DFT results

crystal  symmetry  system  functional  remark  result
tantalum diboride  P6/mmm  beryllium substituting for tantalum  r²SCAN  -  q$_{Bader}$(Be) 1.68 e; magnetic moment on the Be atom 0 μB; defect relaxation volume -2.6 Å^3; nearest Be–B separation 1.99 Å; nearest Be–Ta separation 2.48 Å
α-cristobalite SiO2(101) with 4.9 single silanols per nm²  -  band of the scissor of OH2 bonded to La (one mode per cell) at the reacting site after the step La-O-H* + Hf(NMe2)4 → La-O-Hf(NMe2)3* + HNMe2 (earlier: LaCp3 binds at O-H and loses Cp as CpH, then H2O replaces the grafted group's Cp with OH, releasing CpH (twice)), 1.6 nm² cell  GGA-PBEsol  not checked against measurements; another conformer than in r2SCAN+rVV10; other bonds also changed, which the equation doesn't show; the product may have lower forms  surface-normal component of the infrared intensity per cell 14 km/mol
anatase TiO$_{2}$ co-doped with 2 In and 1 W on Ti sites per 16 formula units  -  energetically preferred among sampled configurations, mechanically free, C2 structure  r2SCAN+rVV10  not checked against measurements  mean bond distance around Ti 1.948 Å; CN_eff(Ti) 5.8; mean bond distance around In 2.104 Å; CN_eff(In) 5.9; mean bond distance around W 1.896 Å; CN_eff(W) 5.7
perovskite SrZrO3 with 1 Y for Zr and 1 interstitial H in 8 formula units  -  lowest arrangement found, stress-free, space group P1, pseudocubic axes a ≤ b ≤ c  r2SCAN+rVV10  not checked against measurements; includes local shifts around the defects  average polar displacement of Zr along a 0.017 Å; average b-axis polar displacement of zirconium atoms 0.011 Å; mean polar off-centring of zirconium along the c axis 0.003 Å
reaction Rh(EtCp)(CO)2* → Rh(CO)2* + (EtCp)* on Rh(111) precovered with 7.6 CO per nm²  -  1.57 nm² surface supercell  r2SCAN+rVV10//rev-vdW-DF2  the same calculation in rev-vdW-DF2 missed its lab check on clean surfaces' barriers; the energy of spin polarization is rev-vdW-DF2's; only an estimate, as no saddle converged; the slab's lower magnetic state isn't used  reaction barrier measured from the adsorbed reactant 3.24 eV
the reaction RuCp2* → Ru(Cp)* + (Cp)* on Al-terminated RuAl(100) precovered with 22.3 Ru per nm²  -  1.61 nm² cell  harmonic transition-state theory on rev-vdW-DF2  this method missed its lab check on clean surfaces' barriers; the program warned about an electronic state; the search may have missed a lower arrangement of the layer; may be too fast, as any rise to the separated fragments isn't counted  log10 of the reactive sticking coefficient at 300 °C 0.0
the reactant complex of the gas-phase protolysis Ti(N(CH3)2)2Cl2 + N2H4 → Ti(N(CH3)2)2(NH2NH)Cl + HCl  -  singlet  ωB97M-V//ωB97X-D3(BJ)  not checked against measurements  relative enthalpy at 298 K (vs. separated reactants) -62.4 kJ/mol
(01$\bar{1}$2) facet of InF$_{3}$  -  ligand transfer F* + Zn(CH3)2 → CH3* + ZnF(CH3), which hands CH3 to a top In atom (originally bonded to 6 F), surface unit cell of 1.17 nm²  RPBE//r2SCAN+rVV10  not checked against measurements; the product has a lower form  ΔE$_{r}$ from isolated reactants to desorbed products 0.65 eV; energy of the desorbed gaseous product relative to its adsorbed state 0.96 eV
β-gallium(III) oxide  C2/m  carbon substituting for oxygen neighboring an oxygen vacancy, O sites: CN = 4 to Ga, d$_{avg}$ = 2.01 Å, and CN = 3 to Ga, d$_{avg}$ = 1.87 Å, M = 1 μB (q = +3), 0 μB (q = +2)  r²SCAN  one charge is never the lowest (negative U); the pair isn't bound at some charges; such barriers missed their lab check, and real ones can be far lower  classical activation energy for electron capture at charge +3, from the CC diagram 0.46 eV
loss of one I atom from adsorbed SiI$_{3}$N(CH$_{3}$)$_{2}$ to the surface, forming SiI$_{2}$N(CH$_{3}$)$_{2}$* and I*, on Si-terminated Mo$_{5}$Si$_{3}$(110)  -  -  RPBE//rev-vdW-DF2  no saddle was found on the path  barrier along the proposed path, relative to the gas-phase reactant 0.33 eV
Ni3Al  Pm-3m  randomly placed interstitial O atoms, 2.9 per 100 lattice sites, begun with parallel moments  r2SCAN on PBEsol geometries  any ferromagnetism of this host is weak, and may not be real; this functional tends to overestimate metals' moments  N(E$_{F}$) 0.64 states/(eV atom)
unsupported 6-cation-layer (001) slab cleaved from ferroelectric o-Hf$_{0.5}$Zr$_{0.5}$O$_{2}$ (Pca21)  -  polar axis c, Hf and Zr in alternate planes, with 2 × (O added as a peroxide) on each face per 26 Å² cell, faces named by its polarization as cut  PBEsol on r2SCAN+rVV10 geometries  not checked against measurements; the film left that phase as it relaxed, and what it became depends on the search  ΔE$_{vac}$ (P+ surface minus P− surface) 0.02 eV
clean Ge(001)-(2×1) surface  -  band of the rock of BH2 bonded to two Ge (mixed with the bend of GeH bonded to B and two Ge; one mode per cell) at the reacting site after the step BH3(g) → BH2* + H* (at the two atoms of one dimer (bare Ge and bare Ge)), 2.6 nm² supercell  GGA-PBEsol  other bonds also changed, which the equation doesn't show; the product may have lower forms  harmonic normal-mode frequency 541 cm-1
MoO$_{2}$(CH$_{3}$)$_{2}$···Al(CH$_{3}$)$_{2}$Br product complex formed by gas-phase ligand exchange between MoO$_{2}$(CH$_{3}$)Br and Al(CH$_{3}$)$_{3}$  -  singlet state  ωB97X-D3(BJ)  -  r(Al–Br) for the bond made in the reaction 2.46 Å; Mayer bond index of the Al-Br bond that the reaction creates 0.53
amorphous 1:4:1 indium-gallium-zinc oxide  -  O atom (bonded to 3 Ga; 1.79 Å from the defect) at an O vacancy (charge 0; the missing O was bonded to 3 Ga; nearest metals Ga at 1.4 Å, Ga at 1.7 Å, Ga at 2.0 Å, Ga at 3.3 Å and Ga at 3.7 Å)  r²SCAN  such values missed their lab check; a learned potential made the glass; includes a lasting rearrangement of the glass  nuclear quadrupole coupling constant C_Q of ¹⁷O 6.09 MHz; EFG asymmetry parameter η 0.71
θ-aluminum oxide  -  silicon substituting for aluminum neighboring silicon substituting for aluminum, lowest-energy structure taken separately for each charge  HSE  not checked against measurements  change in defect formation energy at -1.5% volumetric strain under hydrostatic deformation, charge state 0 -34 meV; change in defect formation energy at +1.5% volumetric strain under hydrostatic deformation, charge state 0 34 meV; strain-induced shift in formation energy under -2% in-plane biaxial strain on (001), charge state q = 0 -168 meV; strain-induced shift in formation energy under +2% in-plane biaxial strain on (001), charge state q = 0 161 meV; change in defect formation energy at -1% strain under uniaxial stress along [100], charge state 0 79 meV; change in defect formation energy at +1% strain under uniaxial stress along [100], charge state 0 -77 meV
disilicon dinitride oxide  Cmc2$_{1}$  manganese substituting for silicon, charge -1, spin 2, about C1 symmetry, nucleus: Mn with 1 O at 1.81 Å and 3 N at 1.87 to 1.96 Å, part of the defect and with the most spin  r2SCAN on HSE06 geometries  -  net spin within the atom's Voronoi cell 3.611 electrons
bare ZnO(10$\bar{1}$0) in the wurtzite structure  -  ordered monolayer of the sulfonic acid C6H6O3S (R-SO3H → RSO3* + H*, R = phenyl, H* on a surface anion), grafting density 3.98 molecules/nm², 2 per simulation cell  BEEF-vdW on rev-vdW-DF2 geometries  this kind of calculation missed its lab check; such changes were mostly too negative  surface-dipole contribution to the work function change on coating (vacuum-level step, no band bending) -0.66 eV
clean β-Si$_{3}$N$_{4}$(0001) surface  -  surface Si atom (bonded to 3 N, and to F of the adsorbate; 0.2 Å below the adsorbate-free surface's top heavy atom; one of 2 alike) beside reacted XeF2 (split into Xe (on Si) and 2 × F (on Si)), 0.67 nm⁻² coverage  HSE06 ΔSCF on r2SCAN+rVV10 geometries  its lab check passed, but had no case like this; the surface is metastable, as it has a lower form; other products may be lower; functionals disagree widely  Si 2p3/2 BE (vs. E$_{vac}$ of the adsorbate-free surface, one-point calibration to experiment) 107.77 eV; Si 2p3/2 CLS relative to the substrate component 0.96 eV
ordered AlSb$_{0.75}$As$_{0.25}$  P$\bar{4}$3m  iridium substituting for aluminum, chemically ordered alloy  r2SCAN+rVV10  the spin is unsure; a lower state may be missing  number of singly occupied orbitals in the +1 charge state 1; on-site magnetic moment of Ir in the +1 charge state, integrated over the PAW sphere 0.35 μB
O transport along the (11$\bar{2}$1)/[1$\bar{1}$00] symmetric tilt grain boundary in hexagonal close-packed Ti  -  -  GGA-PBEsol  the same calculation in r2SCAN missed its lab check  diffusion activation energy along [1$\bar{1}$00], including any defect formation 1.93 eV; diffusion activation energy along [11$\bar{2}$$\bar{6}$], including any defect formation 1.93 eV; minimum activation energy over directions, referenced to bulk diffusion -0.27 eV; activation energy in the easiest direction minus the bulk value, plus the segregation energy -0.26 eV
borosilicate glass with four B to 15 Si (modelled as Si30B8O72)  -  one HF molecule, at one cell's lowest site, centred 2.7 Å from the nearest atom of the undisturbed glass, closest contact H to O 1.73 Å, at rest  r2SCAN+rVV10  the glass is a bond-switching model  net AIM charge on the molecule -0.04 e; bond length of the molecule 0.950 Å; maximum atomic displacement of the glass 0.08 Å; glass strain energy 0.07 eV
α-gallium(III) nitride  -  manganese substituting for gallium neighboring silicon substituting for gallium, charge 0, spin 5/2, about Cs symmetry, nucleus: Ga with 4 N at 1.91 to 1.96 Å, 3.18 Å from the atom with the most spin  DD-PBE0 on HSE06 geometries  -  C$_{Q}$(⁶⁹Ga) -10.9 MHz; net spin within the atom's Voronoi cell 0.010 electrons
N$_{2}$H$_{4}$* dissociation to 2 NH$_{2}$* on Ir(111) with 1.2 ethylcyclopentadienyl (EtCp) per nm²  -  1.61 nm² surface supercell  RPBE//rev-vdW-DF2  not checked against measurements  ΔE$_{r}$ (each adsorbed species calculated separately) -0.85 eV